Simulation summary

We ran DFT-r2SCAN on the recoil ejection of MoH from the surface of initially bare Mo(110), then modified (added H: 4.8 per nm²) (kick along the outward normal to the group MoH as a whole with ligands that it shared with its neighbours, which has 10 Mo-Mo, 1 Mo-H and 2 H-Mo bonds to the surface and whose Mo lies 1.10 Å below the highest atom, 0.84 nm² cell at 0 K) and found that its mean molybdenum-molybdenum bond length to the surface before the kick is 2.88 Å, its Mo–H distance (bond to the surface, before recoil) is 2.02 Å, its mean d_H-Mo to the surface prior to the kick is 1.99 Å, its initial Mo-H bond length within the group is 2.01 Å, its Σq_Bader of the group before the kick is -0.24 e and its pre-kick Bader charge of the kicked Mo is 0.21 e.
When the gas-phase dissociative ionization e⁻ + Si(NMe2)4 → Si(NMe2)3 + NMe2⁺ (rearranged) + 2 e⁻ is calculated with ωB97M-V//ωB97X-D3(BJ) (remark: not checked against measurements), the minimum energy thermochemically required for the reaction at 0 K is 10.07 eV.
We ran rev-vdW-DF2//r²SCAN+rVV10 on the reaction O-H* + O-Hf(OtBu)3* → (O)2Hf(OtBu)2* + tBuOH (later ligand exchange; following O-H* + Hf(OtBu)4 → O-Hf(OtBu)3* + tBuOH; the grafted Hf is bonded to two O of the surface) on hydroxylated monoclinic HfO2(-111), with 2.3 terminal OH and 2.3 bridging OH per nm² (1.31 nm² cell) (remark: not checked against measurements; may be largely strain) and found that its pre-desorption reaction energy (to adsorbed products) is 1.22 eV.
We ran DFT-r2SCAN on interstitial P in Mo3Si (space group Pm-3n) (another low site, P next to 1 Si and 5 Mo, 1.42 Å from the nearest ideal Si site) (remark: not checked against measurements) and found that its ΔE vs. r2SCAN ground-state site (P coordinated by 1 Si + 3 Mo, off-site host Si), excl. ZPE is 0.01 eV.
When the V_SiH_2 complex near the SiO2/Si0.75Ge0.25(001) interface with the Si0.75Ge0.25 strained to Si (3.5 Å from interface 1 on the Si0.75Ge0.25 side) is calculated with HISS (remark: one site in one model; shallow levels aren't counted), the equilibrium trap charge state with the Fermi level at Ev of Si0.75Ge0.25 is 0.00 e and the stable charge q at the Si0.75Ge0.25 conduction-band edge Fermi level position is -1 e.
We ran r²SCAN+rVV10 on Ge(100)-(2×1) with one OH and one H on each dimer (OH all on the same side of the row) and adsorbed CHF3 (non-dissociative adsorption, θ = 0.78 nm⁻²) and found that its shortest O-H···F hydrogen bond length, from surface H to acceptor F is 2.09 Å, its largest adsorption-induced change in C-F bond length is 0.011 Å and its largest adsorption-induced change in C-H bond length is -0.004 Å.
We ran r²SCAN with semicore states on a Ga atom (bonded to 5 O at 1.85 to 2.10 Å) in amorphous InGaO_x (In/Ga = 1/1) (defect-free, melt-quenched sample 7) (remark: such values missed their lab check; a learned potential made the glass) and found that its C_Q (e²qQ/h) of ⁷¹Ga is -19.2 MHz.
We ran DFT-HSE06 on a Pt_i center in gallium nitride (charge +1, spin 1/2, about C1 symmetry, nucleus: Ga with 4 N at 1.89 to 2.05 Å and 1 Pt at 2.48 Å, 2.48 Å from the atom with the most spin) and found that its ⁶⁹Ga quadrupolar coupling constant CQ is -30.4 MHz, its η is 0.86, its atomic spin population (Voronoi partitioning) is 0.001 electrons, its s-orbital spin population in the atom's PAW sphere is -0.005 electrons, its Np↑ − Np↓ in the atom's PAW sphere is -0.010 electrons and its integrated d spin density inside the atomic PAW sphere is 0.012 electrons.
When the reaction of adsorbed Si3H8 with adsorbed fluorine to form adsorbed SiH3SiH2SiH2 and adsorbed HF on Si/Ti-terminated C54-TiSi2(131), with cell axes ordered a < b < c is calculated with harmonic transition-state theory on RPBE//rev-vdW-DF2 (remark: a bond is so stretched that an adsorbate may be little more than its pieces; only an estimate, as no saddle converged; further bonds break past the saddle), the log10 kb (s⁻¹ per site, unit coverages) at 300 °C is 2.8.
We ran DFT-r2SCAN on vacancy-mediated Sc diffusion in cobalt disilicide (space group Fm-3m) (initial configuration Sc on Co site plus V(Co), ground-state pair has Sc shifted to the Si site) (remark: not checked against measurements; the host rearranges differently round the pair and the lone vacancy) and found that its Eb(solute–vacancy), with Eb > 0 for attraction is 1.53 eV.
When the reaction SiH3N(CH3)2* → SiH2N(CH3)2* + H* on Co/Si-terminated CoSi(100) precovered with 3.4 N(CH3)2 per nm² (1.17 nm² cell) is calculated with rev-vdW-DF2 (remark: this method missed its lab check on clean surfaces' barriers; the layer rearranges into a higher form than its reference, and a lower one may exist), the saddle-point energy with respect to the gaseous reactant is -1.12 eV and the transition-state energy relative to that on the clean surface, both referenced to the gas phase is 0.85 eV.
When an N atom (bonded to 3 Si) of intact adsorbed trisilylamine on bare (101) surface of anatase TiO2 (0.86 nm⁻² coverage) is calculated with r²SCAN ΔSCF on r²SCAN+rVV10 geometries (remark: its lab check passed, but had no case like this; at best metastable, as a reacted form is lower), the EB(N 1s) (adsorbate-free surface E_vac = 0, calibrated to one experimental line) is 403.55 eV.
When the aqueous cleavage of the Si-N bond of Si(OSiH3)3-NHSiH3 (a cluster model of silicon oxynitride) by H2F3⁻ (3 further explicit waters, etchant at 1 mol/L, associative path) is calculated with ωB97M-V/SMD//B3LYP-D4 (remark: this method missed its lab check; ωB97M-V's Si-N barriers are far below those from measured etch rates), the largest free energy barrier at 25 °C measured from the reactants or any preceding minimum is 50.8 kJ/mol, the log10 of the Eyring rate constant per bond (s⁻¹) at 25 °C and 1 M etchant is 3.9 and the log10 of the bimolecular Eyring rate constant per bond (L mol⁻¹ s⁻¹, 25 °C, dilute limit) is 3.9.
When an O atom (bonded to 2 In and 1 Zn; 2.67 Å from the defect) at an O vacancy holding one H (charge +1; as H on metal; the missing O was bonded to 3 In; nearest metals In at 2.1 Å, In at 2.2 Å, In at 2.6 Å, Ga at 2.7 Å and Ga at 3.2 Å) in amorphous In-Ga-Zn-O (In:Ga:Zn = 2:1:3) is calculated with HSE06 on r²SCAN geometries (remark: such values missed their lab check; a learned potential made the glass), the oxygen-17 quadrupolar coupling C_Q is 5.36 MHz.
When polar orthorhombic (Pca21) HfO2 with Y on 12.5% of the cation sites and compensating vacancies on 3.12% of the O sites ((001) film at -2% biaxial strain, one quasi-random Hf28Y4O62 cell, uniform polarization reversal through the tetragonal structure) is calculated with DFT-r2SCAN (remark: the same calculation in r2SCAN+rVV10 missed its lab check; real films switch at far lower fields), the intrinsic coercive field from the maximum slope of the switching path, forward is 9.3 MV/cm and the Ec (intrinsic, max. path slope, backward) is 3.1 MV/cm.
We ran rev-vdW-DF2 on the reaction Al(C2H5)(acac)* → Al(acac)* + C2H5* on Al/Cu-terminated θ-CuAl2(101) (acac: acetylacetonate) and found that its transition-state Al–C bond length for the bond being broken is 2.54 Å, its modulus of the imaginary harmonic frequency of the transition structure on a rigid slab is 80 cm^-1, its net Bader charge of the adsorbate at the transition state is -1.00 e and its zero-point vibrational energy correction to the forward reaction barrier is -0.04 eV.
We ran r²SCAN+rVV10 on a Si atom (bonded to 4 H) of intact adsorbed SiH4 on AlN(0001) with 0.75 F per top-layer Al atom (1.00 nm⁻² coverage) (remark: the slab has an unscreened polarization field; a bond of the surface opens) and found that its shortest Si–H bond length is 1.47 Å, its max. Si-H bond distance is 1.54 Å and its height relative to the topmost heavy atom of the surface before adsorption is 1.3 Å.
We ran DFT-r2SCAN on an H atom (neighbours Ga at 1.55 Å (which has 3 O); nearest O at 2.71 and 2.83 Å) at an O vacancy holding one H (charge +1; as H on metal; the missing O was bonded to 3 Ga; nearest metals Ga at 1.9 Å, Ga at 2.4 Å, Ga at 2.8 Å, Zn at 2.9 Å and Zn at 3.4 Å) in amorphous Ga-Zn oxide (Ga:Zn = 1:1) (remark: such values missed their lab check, which had only other elements; a learned potential made the glass) and found that its ²H C_Q is 0.078 MHz and its quadrupole asymmetry parameter η is 0.02.
We ran ωB97X-D3(BJ) on gaseous CrCp(CO)(NO)⁻ (doublet, anion of: carbonyl(cyclopentadienyl)(nitrosyl)chromium) and found that its Hirshfeld charge of the chromium atom is 0.27 e, its net Hirshfeld charge on the C₅H₅ ligand is -0.41 e, its Hirshfeld (stockholder) charge of bound CO is -0.36 e, its net Hirshfeld charge of the nitrosyl ligand is -0.49 e, its spin population (Hirshfeld) of the chromium atom is 1.99 and its Hirshfeld spin population on the Cp ligand is 0.10.
We ran DFT-PBEsol on Ti2AlC (space group P6_3/mmc) (MAX structure, stretched along [2-1-10] with every other stress component held at zero) (remark: not checked against measurements) and found that its engineering tensile strain at peak stress is 20 %.
We ran DFT-HSE06 on the Ga_Si-Mn_i associate in silicon (N↑ − N↓ equivalent to 5 μB at q = +1 and 4 μB at q = 0) (remark: such energies were too low in their lab check) and found that its vertical transition energy for radiative electron capture, initial charge state +1 is 0.18 eV, its vertical photoionization energy for electron emission from charge state 0 is 0.34 eV, its Eem^vert (h⁺ capture, initial q = 0) is 0.80 eV and its vertical optical transition energy for hole ionization at q = +1 is 0.96 eV.
We ran r²SCAN + transition-state theory on interstitial H in amorphous In-Hf oxide (In:Hf = 5:1) (155-atom sample no. 2) (remark: a learned potential made the glass; not checked against measurements) and found that its ratio of proton to deuteron diffusion coefficients at 100 °C is 1.8, its ratio of proton to deuteron diffusion coefficients at 200 °C is 1.5, its ratio of proton to deuteron diffusion coefficients at 300 °C is 1.3 and its ratio of proton to deuteron diffusion coefficients at 400 °C is 1.3.
When a C_O center in rutile tin dioxide (q = -1, S = 1/2, no electron-phonon scattering, defect density 1e20 cm⁻³, orientational average) is calculated with PBEsol (partly with r²SCAN force constants) + T-matrix and Boltzmann transport (remark: the same calculation in r2SCAN missed its lab check on dopants that give free carriers; leaves out scattering by the defect's spin or reorientation), the lattice thermal conductivity κL at 300 K in the mass-only approximation for defect scattering is 38.2 W/mK.
We ran ωB97X-D3(BJ) on the product complex (PC) of the gas-phase protolysis reaction PtF6 + CH3CH(CH3)OH → Pt(CH3CH(CH3)O)F5 + HF (multiplicity = 3) and found that its H–F distance (bond formed in the reaction) is 0.94 Å and its Mayer bond order of the H–F bond formed in the reaction is 0.91.